Computed values

DFT (r2SCAN) predicts that Ba3CrN4 (barium chromium nitride) in Pnma has a volume of 18.3 Å³ per atom.
DFT (r2SCAN) predicts that Mg3ZnSn2 in Ibam has a plasma frequency of 4.26 eV, a rms Fermi velocity of 7.54 ×10⁵ m/s, a resistivity times mean free path of 21.8 ×10⁻¹⁶ Ω m², a lowest plasma frequency of 3.45 eV, a highest plasma frequency of 5.12 eV and a resistivity times mean free path along best axis of 16.2 ×10⁻¹⁶ Ω m².
DFT (r2SCAN) predicts that BBi2Pt6 in C2/m has a permittivity at 633 nm (ε1) of 3.6 and a permittivity at 633 nm (ε2) of 30.
DFT (r2SCAN) gives RbPu(AsO4)2 in P-1 an energy of formation of -1.92 eV per atom.
DFT (r2SCAN) gives AgBiF5 (silver bismuth fluoride) in C2/c an electrons per atom (filled shells, F 2p) of 5.6 and a band centre from the valence band top (filled shells, F 2p) of -3.54 eV.
DFT (r2SCAN) predicts that CrNb2Se4 (chromium niobium selenide) in C2/m has a shear modulus of 48.6 GPa, a Young's modulus of 121 GPa, a Poisson ratio of 0.25, a density of 6.59 g/cm³, a hydrostatic bulk modulus of 79.7 GPa and a universal anisotropy index of 0.31.
r²SCAN+U shifted to the HSE06 gap predicts that Mg3MnO4 (magnesium manganese oxide) in Pmmm has an onset of direct absorption at 1 per μm of 4.88 eV, a theoretical onset above band gap of 0.99 eV, an onset of direct absorption at 10 per μm of 5.63 eV, a direct absorption at 589 nm of 0.00 per μm and an efficiency of an ideal solar cell 0.5 μm thick by direct absorption of 0.0 %.
DFT (r2SCAN) predicts that the Co-Ni-Pt compound CoNi7Pt4 in P-1 has a site moments (Co) of 2.13 μB.
DFT (r2SCAN) predicts that the Sc-Mg compound Sc5Mg3 in Cmmm has a states at the Fermi level per eV per atom of its element (Sc 3d) of 1.34.
DFT (r2SCAN) gives the Ni-Al-Sn compound Ni9AlSn2 in P4/mmm a states at the Fermi level of 0.50 per eV per atom.
DFT (r2SCAN) gives CClN3Sm2 in Cmmm a distance to the next valence band of 0.42 eV.
r²SCAN+rVV10 gives C15H12N10O2 in P-1 an electrons per atom (filled shells, C 2p) of 2.5, a band centre from the valence band top (filled shells, C 2p) of -5.41 eV, an electrons per atom (filled shells, H 1s) of 0.6, a band centre from the valence band top (filled shells, H 1s) of -6.17 eV, an electrons per atom (filled shells, O 2p) of 4.8 and a band centre from the valence band top (filled shells, O 2p) of -3.43 eV.
r²SCAN+rVV10 shifted to the HSE06 gap predicts that Sn3F8 (tin fluoride) in P2_1/c has a refractive index at 589 nm (nearly perpendicular to the bc plane) of 1.73, a refractive index at 589 nm (along b) of 1.77 and a refractive index at 589 nm (at 3° from c) of 1.78.
DFT (r2SCAN) predicts that the Sr-Pd-Au-In compound SrPdAu4In in I-4m2 has an interband ε2 (3 eV) of 9.0 and an interband ε2 (5 eV) of 5.3.
DFT (r2SCAN) gives the Zr-Pt-In-Al compound Zr3Pt3In2Al in Amm2 an electrons per atom (filled shells, Zr 4d) of 2.9, a band centre from the Fermi level (filled shells, Zr 4d) of -2.72 eV, an electrons per atom (filled shells, Pt 5d) of 8.9, a band centre from the Fermi level (filled shells, Pt 5d) of -4.20 eV, an electrons per atom (filled shells, In 5s) of 1.1 and a band centre from the Fermi level (filled shells, In 5s) of -6.50 eV.
r²SCAN+rVV10 gives Tl2Ca3I8 (thallium calcium iodide) in C2/m an energy of formation of -1.47 eV per atom.